{"compound": "the reaction Ni(Me-amd)2(g) + 4 HCOOH(g) → Ni(s) + 4 HCN(g) + 8 CO(g) + 11 H2(g)", "system": "Me-amd: N,N'-dimethylacetamidinate", "method": "rev-vdW-DF2", "remark": "this method missed its lab check, putting depositions too far uphill", "reaction energy (electronic) [eV]": 16.55, "Gibbs free energy of reaction at 200 °C and 1 bar partial pressure of each gas [eV]": 1.79, "Gibbs free energy of reaction at 300 °C and 1 bar partial pressure of each gas [eV]": -0.67, "Gibbs free energy of reaction at 400 °C and 1 bar partial pressure of each gas [eV]": -3.15}
{"compound": "reaction Ni(Me-amd)2* + H* → Ni(Me-amd)* + HMe-amd* on Al-terminated Ni2Al3(10-11)", "system": "HMe-amd: N,N'-dimethylacetamidine, Me-amd: N,N'-dimethylacetamidinate", "method": "rev-vdW-DF2", "remark": "the saddle is only one stage's, and another may be higher; a lower path, on which other bonds change too, may exist; the barrier may be far too high, as the path may not begin at the reactant's lowest pose; DFT didn't follow the whole path", "stretched Ni-N bond length in the TS geometry (bond breaking) [Å]": 1.99, "N-H bond length in the transition state (forming bond) [Å]": 1.53, "imaginary frequency of the transition state (magnitude, rigid slab) [cm^-1]": 1159, "Bader charge on the adsorbate in the transition state (net) [e]": -4.13, "zero-point vibrational energy correction to the forward reaction barrier [eV]": -0.06}
{"compound": "SiO2 (amorphous, surface OH: 4.1 nm⁻²)", "system": "loss peak (mostly the O-H stretch of hydrogen-bonded OH bonded to Si; the higher in wavenumber of 2 such) in the infrared difference spectrum (after less before, reacting groups only, field normal to the surface, 20 cm-1 line width) of the step O-H* + O-Hf(OH)3* → (O)2Hf(OH)2* + H2O (earlier: HfCl4 binds at O-H and loses Cl as HCl, then H2O replaces the grafted group's Cl with OH, releasing HCl (three times)), 1.5 nm² surface cell", "method": "r²SCAN+rVV10", "remark": "such values missed their lab check in r2SCAN+rVV10; one small patch, and a learned potential made the glass; the product may have lower forms", "harmonic normal-mode frequency [cm^-1]": 3551}
{"compound": "gallium zinc oxide (amorphous, 1 Ga per 2 Zn)", "system": "O atom (neighbours Zn at 1.86 Å (which has 2 O), Zn at 1.90 Å (4 O), Zn at 2.05 Å (4 O), Zn at 2.10 Å (4 O); 2.67 Å from the defect) at an O vacancy (charge 0; the missing O was bonded to 1 Ga and 3 Zn; nearest metals Zn at 1.4 Å, Ga at 1.7 Å, Zn at 2.5 Å, Zn at 2.7 Å and Zn at 2.8 Å)", "method": "LAK with a full core hole on r²SCAN geometries", "remark": "such values missed their lab check; a learned potential made the glass", "chemical shift of the O K absorption edge onset vs. the same atom with the defect absent [eV]": -0.05, "shift in the center of gravity of the O K-edge absorption relative to the same atom without the defect [eV]": -0.15}
{"compound": "monoclinic zirconium oxide", "space_group": "P2_1/c", "system": "Mg–Ge complex (Mg_Zr–Ge_Zr), charge -1, spin 1/2, about C1 symmetry, nucleus: O with 1 Ge at 1.85 Å and 1 Zr at 2.16 Å, with the most spin", "method": "DD-PBE0 on HSE06 geometries", "remark": "this charge is never the stable one", "isotropic part of the ¹⁷O hyperfine tensor [MHz]": -49.7, "anisotropic part b of the ¹⁷O hyperfine interaction (A∥ = a_iso + 2b) [MHz]": -92.9, "¹⁷O quadrupole coupling constant [MHz]": 9.10, "net unpaired spin inside the atomic Voronoi polyhedron [electrons]": 0.583}
{"compound": "CdI2-type hafnium disulphide", "system": "Cu dopant on a Hf site (Cu_Hf)", "method": "DD-RSH-CAM", "remark": "a lower state may be missing; a charge may not be stable; this method missed its lab check on levels", "ZPL energy for electron capture by the -1 charge state [eV]": 1.60, "lattice relaxation energy for electron capture by the -1 charge state [eV]": 0.40, "avg. phonon energy (e⁻ capture at q = -1) [meV]": 26, "Huang–Rhys factor S (lower bound, electron capture, q = -1)": 15.5, "classical barrier for nonradiative electron capture in the -1 charge state [eV]": 0.91, "Eem (radiative e⁻ capture, initial charge -1) [eV]": 1.20}
{"compound": "ferroelectric orthorhombic hafnium dioxide", "system": "H–Ta complex (H_i–Ta_Hf), charge 0, C1 symmetry, local vibrational mode: the 2nd highest of 3", "method": "PBEsol at r²SCAN's lattice", "mode frequency (harmonic) [cm^-1]": 1245}
{"compound": "third saddle point along the neutral hydrolysis path of the Si-O bond of Si(OH)2F-OSi(OH)3 (cluster model for SiO2) in water", "system": "1 further explicit water, in pure water, associative path; at this point: Si-O breaks", "method": "ωB97M-V/SMD//B3LYP-D4", "Wiberg bond index (WBI) for the Si-O bond to the departing group": 0.21, "IAO charge on the central Si atom [e]": 1.96, "intrinsic atomic orbital (IAO) charge of the departing oxygen [e]": -0.88}